Simulation summary

Formula & Case & Theory & Remark & Potential step ΔV at 3×10¹³ cm⁻² electron doping [mV] \\
\hline
a 3-layer stack of MoSe2 in AbA CaC AbA stacking & sites lettered from the bottom, anions in capitals, doped by two symmetric gates, carriers at 300 K, atoms held fixed, steps are vacuum above minus below, each extrapolated to the plane midway between the outermost atoms & rev-vdW-DF2 with spin-orbit coupling & the same calculation in r2SCAN+rVV10 missed its lab check & 0.0 \\
an antiparallel bilayer of WS2 on MoS2 in AbA CbC stacking & sites lettered from the bottom, anions in capitals, strained to a common lattice, doped by two symmetric gates, carriers at 300 K, atoms held fixed, steps are vacuum above minus below, each extrapolated to the plane midway between the outermost atoms & LDA & the same calculation in r2SCAN+rVV10 missed its lab check & 139.2 \\
180°-twisted MoSe2-on-WSe2 bilayer with eclipsed cations and staggered anions (AbA CbC) & sites lettered from the bottom, anions in capitals, strained to a common lattice, doped by two symmetric gates, carriers at 300 K, atoms held fixed, steps are vacuum above minus below, each extrapolated to the plane midway between the outermost atoms & rev-vdW-DF2 with spin-orbit coupling & the same calculation in r2SCAN+rVV10 missed its lab check & -106.9 \\
a parallel bilayer of WS2 in AbA BcB stacking & sites lettered from the bottom, anions in capitals, doped by two symmetric gates, carriers at 300 K, atoms held fixed, steps are vacuum above minus below, each extrapolated to the plane midway between the outermost atoms & LDA & the same calculation in r2SCAN+rVV10 missed its lab check & -37.7 \\
a bilayer of WSSe (Se-W-S from the bottom) on WSSe (S-W-Se from the bottom) in AbA BcB stacking & sites lettered from the bottom, anions in capitals, doped by two symmetric gates, carriers at 300 K, atoms held fixed, steps are vacuum above minus below, each extrapolated to the plane midway between the outermost atoms & rev-vdW-DF2 with spin-orbit coupling & the same calculation in r2SCAN+rVV10 missed its lab check & -10.6 \\